DFT results

HSE06-D3(BJ)//r2SCAN+rVV10 run on Si(111) with one F on each top Si atom, etch step (*Si)3Si• + CF4(g) → (*Si)3SiF + CF3(g) (the dangling bond taking F from CF4), cell area 1.15 nm² (remark: not checked against measurements) finished: adsorption energy before reaction (negative if bound) = -0.12 eV, reaction energy (from the separated reactants to the separated products) = -0.04 eV, reaction energy (from the separated reactants to the adsorbed products, before desorption) = -0.15 eV, desorption energy of the gaseous product = 0.11 eV
HSE06-D3(BJ)//r2SCAN+rVV10 with a CCSD(T) cluster correction run on α-quartz SiO2(0001) with a silanol number of 9.7 OH/nm² (all geminal), etch step (*O)2SiF2 + H2S(g) → (*O)SiF2(SH) + *OH (H2S breaking the Si-O back bond), in-plane cell area of 1.44 nm² (remark: not checked against measurements) finished: adsorption energy before reaction (negative if bound) = -0.50 eV, reaction energy (from the separated reactants to the product) = 0.56 eV
rev-vdW-DF2//r2SCAN+rVV10 run on monoclinic HfO2(-111) ALD starting surface with 2.3 terminal hydroxyls and 2.3 bridging hydroxyls (OH) per nm², reaction OH* + MeSO3H → O3SMe* + H2O (surface group's replacement), surface supercell of 1.31 nm² (remark: not checked against measurements; a more strongly bound state lies off this path) finished: adsorption energy before reaction (negative if bound) = -0.79 eV
HSE06-D3(BJ)//r2SCAN+rVV10 run on anatase TiO2(001) ALD starting surface with 4.7 terminal hydroxyls (OH) per nm², reaction O-Ti(NMe2)3* + H2O → O-Ti(NMe2)2(OH)* + HNMe2 (co-reactant's ligand exchange; following O-H* + Ti(NMe2)4 → O-Ti(NMe2)3* + HNMe2; the grafted Ti is bonded to one O of the surface), surface supercell of 1.28 nm² (remark: not checked against measurements) finished: adsorption energy before reaction (negative if bound) = -0.68 eV, reaction energy (from the separated reactants to the separated products) = -0.40 eV, reaction energy (from the separated reactants to the separated products, at the best site found) = -0.56 eV, reaction energy (from the separated reactants to the adsorbed products, before desorption) = -0.68 eV, desorption energy of the gaseous product = 0.28 eV
ωB97M-V//r2SCAN+rVV10 run on hydroxyl-terminated β-Ga2O3(010), 5.8 terminal OH and 5.8 bridging OH per nm², reaction O-H* + InCl3 → O-InCl2* + HCl (first ligand exchange), surface supercell of 1.37 nm² (remark: not checked against measurements) finished: adsorption energy before reaction (negative if bound) = -2.25 eV, reaction energy (from the separated reactants to the separated products) = 0.08 eV, reaction energy (from the separated reactants to the separated products, at the best site found) = -1.59 eV
r2SCAN+rVV10 run on GaN(0001) with co-adsorbed H on surrounding sites, reaction NH3(g) + CH3* → NH2* + CH4(g) (exchange with a surface group; the molecule's H atom bonds to the surface group's C atom, and the rest of the molecule stays on the surface) at a surface Ga atom, 75% H coverage of the top-layer atoms, H bonded to a neighbouring Ga, lateral cell area 1.05 nm² (remark: not checked against measurements) finished: adsorption energy before reaction (negative if bound) = -1.97 eV, reaction energy (from the separated reactants to the separated products) = -0.75 eV, reaction energy (from the separated reactants to the adsorbed products, before desorption) = -0.69 eV
rev-vdW-DF2//r2SCAN+rVV10 run on clean strained Ge(001)-(2×1), ε∥ = +1.5%, reaction SiH4(g) → SiH3* + H* (dissociative adsorption) at the two atoms of one dimer (bare Ge and bare Ge), surface supercell of 2.64 nm² (remark: not checked against measurements) finished: adsorption energy before reaction (negative if bound) = -0.29 eV, reaction energy (from the separated reactants to the product) = -1.17 eV
ωB97M-V//r2SCAN+rVV10 run on otherwise H-covered Si(001)-2×1, reaction NH3(g) → NH2* + H* (dissociative adsorption; NH2 goes to the Si atom and H to the Ge atom) at the two atoms of one dimer (bare Si and bare Ge), 2.36 nm² cell (remark: not checked against measurements) finished: adsorption energy before reaction (negative if bound) = -1.55 eV, reaction energy (from the separated reactants to the product) = -2.21 eV
HSE06-D3(BJ)//r2SCAN+rVV10 run on H-covered 2×2 GaP(001) surface, reaction SiH4(g) + H* → SiH3* + H2(g) (exchange with a surface group; the molecule's H atom bonds to the surface group's H atom, and the rest of the molecule stays on the surface) at a surface P atom, one H per dimer, 1.18 nm² cell (remark: not checked against measurements) finished: adsorption energy before reaction (negative if bound) = -0.37 eV, reaction energy (from the separated reactants to the separated products) = 0.33 eV, reaction energy (from the separated reactants to the adsorbed products, before desorption) = 0.26 eV, desorption energy of the gaseous product = 0.06 eV
r2SCAN+rVV10 run on hydroxylated α-Al2O3(0001) with 15.3 bridging OH/nm², reaction O-H* + AlBr3 → O-AlBr2* + HBr (first ligand exchange), surface supercell of 1.37 nm² (remark: not checked against measurements) finished: adsorption energy before reaction (negative if bound) = -2.98 eV, reaction energy (from the separated reactants to the separated products) = -1.57 eV, reaction energy (from the separated reactants to the separated products, at the best site found) = -1.64 eV, reaction energy (from the separated reactants to the adsorbed products, before desorption) = -2.14 eV, desorption energy of the gaseous product = 0.57 eV
r2SCAN+rVV10 run on NH2/NH-terminated β-Si3N4(0001) (6.0 NH2/nm², 6.0 NH/nm²), etch step (*N)2(*NH)ZrF + H2O(g) → (*N)2ZrF(OH)···*NH2 (H2O adding across the Zr-N back bond (to *NH); Zr in place of the reacting Si atom; the site also has a dative bond to *NH), in-plane cell area of 1.50 nm² (remark: not checked against measurements) finished: adsorption energy before reaction (negative if bound) = -0.81 eV, reaction energy (from the separated reactants to the product) = -1.14 eV
rev-vdW-DF2//r2SCAN+rVV10 run on pristine RuO2(110) surface, reaction HfCl4 → HfCl3* + Cl* (dissociative adsorption), surface supercell of 1.18 nm² (remark: not checked against measurements; its electronic state is in doubt; r2SCAN+rVV10's magnetism here may be an artefact) finished: adsorption energy before reaction (negative if bound) = -3.08 eV, reaction energy (from the separated reactants to the product) = -2.51 eV, reaction energy (from the separated reactants to the product, at the best site found) = -4.01 eV
ωB97M-V//r2SCAN+rVV10 run on H-covered 4H-SiC(0001) with bilayer steps, reaction H(g) + H* → H2(g) (abstraction by a radical) at a surface C atom at a step's edge, 2.62 nm² cell (remark: not checked against measurements) finished: adsorption energy before reaction (negative if bound) = 0.03 eV, reaction energy (from the separated reactants to the separated products) = -0.03 eV, reaction energy (from the separated reactants to the adsorbed products, before desorption) = -0.10 eV, desorption energy of the gaseous product = 0.07 eV
rev-vdW-DF2//r2SCAN+rVV10 run on bare InAs(110), reaction Al(CH3)3(g) → Al(CH3)2* + CH3* (dissociative adsorption; Al(CH3)2 goes to the As atom and CH3 to the In atom) at two bonded surface atoms (bare In and bare As), surface supercell of 1.57 nm² (remark: not checked against measurements) finished: adsorption energy before reaction (negative if bound) = -0.99 eV, reaction energy (from the separated reactants to the product) = -0.80 eV
HSE06-D3(BJ)//r2SCAN+rVV10 run on hydroxylated wurtzite ZnO(0001), OH_br density = 5.6 nm⁻² (br = bridging), reaction O-H* + Hf(NMe2)4 → O-Hf(NMe2)3* + HNMe2 (first ligand exchange), surface supercell of 1.08 nm² (remark: not checked against measurements; the polar slab has an unscreened field) finished: adsorption energy before reaction (negative if bound) = -3.01 eV, reaction energy (from the separated reactants to the separated products) = -3.11 eV, reaction energy (from the separated reactants to the adsorbed products, before desorption) = -3.48 eV, desorption energy of the gaseous product = 0.37 eV